[r²SCAN] AgIrS2O8 [C2/m, monoclinic], self-trapped hole polaron: polaron self-trapping energy = 0.31 eV, level energy relative to the VBM (E − E_VBM) = 0.87 eV, structural distortion energy ΔE_dist = 0.56 eV, migration barrier = 0.08 eV
[r²SCAN+rVV10] Al2CuAgTe4 [I-4, tetragonal], self-trapped hole polaron (remark: no self-trapped carrier was found): polaron self-trapping energy = 0.00 eV
[r²SCAN] CaC2 (calcium carbide) [I4/mmm, tetragonal], self-trapped hole polaron: polaron self-trapping energy = 0.01 eV, level energy relative to the VBM (E − E_VBM) = 1.00 eV, structural distortion energy ΔE_dist = 0.99 eV
[r²SCAN+rVV10] AlGaCu2Te4 [I-4, tetragonal], self-localized electron (remark: no self-trapped carrier was found): polaron self-trapping energy = 0.00 eV
[r²SCAN+rVV10] Bi4Au3Y3 [I-43d, cubic], self-localized electron (remark: no self-trapped carrier was found): polaron self-trapping energy = 0.00 eV
[r²SCAN] SrSc2Se4O12 [P-1, triclinic], self-trapped hole polaron: polaron self-trapping energy = 0.83 eV, level energy relative to the VBM (E − E_VBM) = 2.17 eV, structural distortion energy ΔE_dist = 1.34 eV, migration barrier = 0.37 eV
[r²SCAN] AgSO3F [P21], self-trapped hole: polaron self-trapping energy = 1.04 eV, level energy relative to the VBM (E − E_VBM) = 2.35 eV, structural distortion energy ΔE_dist = 1.31 eV
[r²SCAN+rVV10] ZnCaBaP2 [Cmc2_1, orthorhombic], self-trapped hole polaron (remark: no self-trapped carrier was found): polaron self-trapping energy = 0.00 eV
[r²SCAN] CuInW2O8 [C2/c], self-trapped electron (remark: no self-trapped carrier was found): polaron self-trapping energy = 0.00 eV
[r²SCAN] NaCaSiO4H [P2_1, monoclinic], self-localized electron (remark: no self-trapped carrier was found): polaron self-trapping energy = 0.00 eV
[r²SCAN+rVV10] Li2KAsSe4 [I-42m, tetragonal], self-localized electron (remark: no self-trapped carrier was found): polaron self-trapping energy = 0.00 eV
[r²SCAN] BaAs2O6 [C2/c, monoclinic], self-localized electron: polaron self-trapping energy = 0.84 eV, energy level below the conduction band minimum = 2.61 eV, structural distortion energy ΔE_dist = 1.77 eV, migration barrier = 0.48 eV
[r²SCAN+rVV10] C7H7LiO4 [P2_1/c, monoclinic], self-trapped hole polaron: polaron self-trapping energy = 0.54 eV, level energy relative to the VBM (E − E_VBM) = 1.22 eV, structural distortion energy ΔE_dist = 0.68 eV, migration barrier = 0.26 eV
[r²SCAN] Sr2InTaO6 [P21/c], self-trapped electron: polaron self-trapping energy = 0.45 eV, energy level below the conduction band minimum = 1.46 eV, structural distortion energy ΔE_dist = 1.01 eV, migration barrier = 0.18 eV
[r²SCAN+rVV10] Cs2O2 (cesium peroxide) [Immm, orthorhombic], self-trapped hole polaron: polaron self-trapping energy = 0.45 eV, level energy relative to the VBM (E − E_VBM) = 1.33 eV, structural distortion energy ΔE_dist = 0.88 eV, migration barrier = 0.25 eV
[r²SCAN] Ag3Sn2Ge3P6 [I-43m], self-trapped electron (remark: no self-trapped carrier was found): polaron self-trapping energy = 0.00 eV
[r²SCAN+rVV10] C8H20Cl4N2Pb [P2_1/c, monoclinic], self-localized electron (remark: By its imaginary polar vibration the perfect crystal would distort at 0 K, and these numbers are for the undistorted form): polaron self-trapping energy = 0.25 eV, energy level below the conduction band minimum = 1.31 eV, structural distortion energy ΔE_dist = 1.06 eV, migration barrier = 0.18 eV
[r²SCAN] InLi4AsO6 [C2, monoclinic], self-localized electron: polaron self-trapping energy = 0.70 eV, energy level below the conduction band minimum = 2.70 eV, structural distortion energy ΔE_dist = 2.00 eV, migration barrier = 0.70 eV
[r²SCAN+rVV10] Ga4HgAs4Se [R3m, rhombohedral], self-localized electron (remark: no self-trapped carrier was found): polaron self-trapping energy = 0.00 eV
[r²SCAN+rVV10] Al2Cu2Te3S [C2, monoclinic], self-localized electron (remark: no self-trapped carrier was found): polaron self-trapping energy = 0.00 eV
[r²SCAN+rVV10] Na2CaP2S6·8H2O [C2/c, monoclinic], self-localized electron: polaron self-trapping energy = 0.67 eV, energy level below the conduction band minimum = 2.19 eV, structural distortion energy ΔE_dist = 1.52 eV
[r²SCAN+rVV10] C3H4BN2Cl3 [P-1], self-trapped hole: polaron self-trapping energy = 0.29 eV, level energy relative to the VBM (E − E_VBM) = 0.80 eV, structural distortion energy ΔE_dist = 0.51 eV
[r²SCAN+rVV10] SrCa2P2 [P-3m1], self-trapped electron (remark: no self-trapped carrier was found): polaron self-trapping energy = 0.00 eV
[r²SCAN] NbCu3Se2S2 [Cmm2, orthorhombic], self-localized electron (remark: no self-trapped carrier was found): polaron self-trapping energy = 0.00 eV
[r²SCAN+rVV10] C22H12N4 [P-1], self-trapped hole: polaron self-trapping energy = 0.15 eV, level energy relative to the VBM (E − E_VBM) = 0.36 eV, structural distortion energy ΔE_dist = 0.21 eV
[r²SCAN+rVV10] RbYS2 [R-3m], self-trapped electron (remark: no self-trapped carrier was found): polaron self-trapping energy = 0.00 eV
[r²SCAN] GaInAg2O4 [P-3m1, trigonal], self-trapped hole polaron (remark: no self-trapped carrier was found): polaron self-trapping energy = 0.00 eV
[r²SCAN] MgSrP3O2N5 [P2_1/c, monoclinic], self-localized electron: polaron self-trapping energy = 0.66 eV, energy level below the conduction band minimum = 3.39 eV, structural distortion energy ΔE_dist = 2.73 eV, migration barrier = 0.66 eV
[r²SCAN] NaI3O8 [P-4, tetragonal], self-localized electron: polaron self-trapping energy = 1.51 eV, energy level below the conduction band minimum = 3.51 eV, structural distortion energy ΔE_dist = 2.00 eV
[r²SCAN] GaZn2CuS4 [I-42m, tetragonal], self-trapped hole polaron (remark: no self-trapped carrier was found): polaron self-trapping energy = 0.00 eV
[r²SCAN] AlPd2Ti2Sb [I-42d, tetragonal], self-trapped hole polaron (remark: no self-trapped carrier was found): polaron self-trapping energy = 0.00 eV
[r²SCAN] CdNaAs [Pnma, orthorhombic], self-localized electron (remark: no self-trapped carrier was found): polaron self-trapping energy = 0.00 eV